With r2SCAN+SOC, we obtain for the (100) surface of Mg2IrSi2 (P4/mbm) (12.4 Å film) a density of states within about 0.2 eV of the Fermi level of 0.396 states/eV per atom.

Calculations on Heusler TiPd₂In with optB88-vdW yield a density of states within about 0.2 eV of the Fermi level of 0.870 states/eV per atom and a mean Fermi velocity of 2.984 10⁵ m/s.

Calculations on the (100) surface of TaW5Mo (Fmm2) (7.9 Å film) with DFT-PBEsol yield a density of states within about 0.2 eV of the Fermi level of 0.882 states/eV per atom.

With DFT (LDA), we obtain for a 2D sheet of PdTaF₆ (C2/m) (1 layer) a density of states within about 0.2 eV of the Fermi level of 0.631 states/eV per atom.

With DFT-PBEsol, we obtain for a (110)-oriented film of Sc₃BC₃ (about 12 Å thick (on the ordered crystal's own axes)) a density of states within about 0.2 eV of the Fermi level of 0.288 states/eV per atom.

Calculations on a (101)-oriented film of TiHg (about 14 Å thick) with WC yield a density of states within about 0.2 eV of the Fermi level of 1.163 states/eV per atom, a spin polarisation near the Fermi level of 1.01 % and a largest spin moment on one atom of 1.247 μB.

With TM, we obtain for the (001) surface of AgAl (Pmmn) (18.9 Å film) (remark: doubtful) a density of states within about 0.2 eV of the Fermi level of 0.365 states/eV per atom.

Calculations on the (110) surface of YbHg (Pm3̄m) (7.8 Å film) with DFT-r2SCAN (remark: doubtful) yield a density of states within about 0.2 eV of the Fermi level of 1.965 states/eV per atom.

With DFT-HSE06, we obtain for the (110) surface of Fe5Co2Pt2Ni (P4mm) (7.6 Å film) a density of states within about 0.2 eV of the Fermi level of 0.251 states/eV per atom and a largest spin moment on one atom of 3.558 μB.

With N12, we obtain for the (100) surface of Y₂Pt₂Sn (P4/mbm) (7.6 Å film) a density of states within about 0.2 eV of the Fermi level of 0.627 states/eV per atom.

With MS-B86bl, we obtain for the (100) surface of SrCuGa₂Al (I4̄m2) (6.3 Å film) (remark: doubtful) a density of states within about 0.2 eV of the Fermi level of 0.442 states/eV per atom.

Calculations on the (112̄0) surface of Hf₄AuC₂P (P6̄m2) (6.6 Å film) with DFT-PBEsol yield a density of states within about 0.2 eV of the Fermi level of 0.513 states/eV per atom.

Calculations on the (100) surface of HfMn₂P₂ (I4/mmm) (7.6 Å film) with DFT-r2SCAN (remark: doubtful) yield a density of states within about 0.2 eV of the Fermi level of 0.669 states/eV per atom, a spin polarisation near the Fermi level of -20.36 % and a largest spin moment on one atom of 3.215 μB.

With DFT-PBEsol, we obtain for a (100)-oriented film of Ni₂AgSn (about 9 Å thick ({0001} on the underlying hexagonal axes), with Bi for the outermost Sn) a density of states within about 0.2 eV of the Fermi level of 0.658 states/eV per atom.

Calculations on Ba₂Pt₆GaAs (R3̄m) with BEEF-vdW yield a density of states within about 0.2 eV of the Fermi level of 0.425 states/eV per atom.

With DFT-HSE06, we obtain for the (100) surface of MgRu₂Ge₂ (I4/mmm) (6.3 Å film) a density of states within about 0.2 eV of the Fermi level of 0.299 states/eV per atom.